FeB-type TiSi in Pnma / SCAN / density of states within about 0.4 eV of the Fermi energy 0.345 states/eV per atom
TaTi2C2Si in P-6m2, +1.6% uniaxial strain along [11-20] / DFT-PBEsol / density of states within about 0.4 eV of the Fermi energy 0.359 states/eV per atom
CuInAl in Amm2, +1% uniaxial strain along [100] / DFT-PBE / density of states within about 0.4 eV of the Fermi energy 0.346 states/eV per atom / elastic strain energy 0.497 meV per atom / uniaxial normal stress (compression negative) 0.870 GPa
pyrite-type RuO2 / DFT (LDA) / density of states within about 0.4 eV of the Fermi energy 0.485 states/eV per atom
WGe2SiO8 in Imm2, at 4 GPa / rSCAN / density of states within about 0.4 eV of the Fermi energy 0.168 states/eV per atom
FeMnPtNi in Pmmm, +2% biaxial strain in the (001) plane / DFT-PBEsol / density of states within about 0.4 eV of the Fermi energy 0.921 states/eV per atom / largest atomic spin magnetic moment 3.174 μ_B / elastic strain energy 7.367 meV per atom / average of the two in-plane principal stresses (tension taken as positive) 4.584 GPa
Mo3ReS8 in Pmm2, -0.5% uniaxial strain along [100] / PBE+D3(BJ) / density of states within about 0.4 eV of the Fermi energy 0.237 states/eV per atom / elastic strain energy 0.291 meV per atom / uniaxial normal stress (compression negative) -0.929 GPa
ordered W0.75Mo0.25S0.5Te1.5 in Pm, -3.6% uniaxial strain along [100], other dimensions held / rev-vdW-DF2 / density of states within about 0.4 eV of the Fermi energy 0.284 states/eV per atom / elastic strain energy 17.21 meV per atom / uniaxial normal stress (compression negative) -6.474 GPa
Hf5Ga3 in P6_3/mcm / LAK / density of states within about 0.4 eV of the Fermi energy 0.588 states/eV per atom
Fe2Co6NiSi3 in I4/mmm / DFT-r2SCAN / density of states within about 0.4 eV of the Fermi energy 0.425 states/eV per atom / DOS spin polarization near EF -23.91 % / largest atomic spin magnetic moment 3.004 μ_B
Hf2CrN3 in C2/m, C2/m order / DFT-PBEsol / density of states within about 0.4 eV of the Fermi energy 0.356 states/eV per atom / DOS spin polarization near EF -34.26 % / largest atomic spin magnetic moment 1.428 μ_B / ΔE vs. C2/c order 7.032 meV per atom
Na8InHg3Pb4 in P-6m2 / DFT-r2SCAN / density of states within about 0.4 eV of the Fermi energy 0.262 states/eV per atom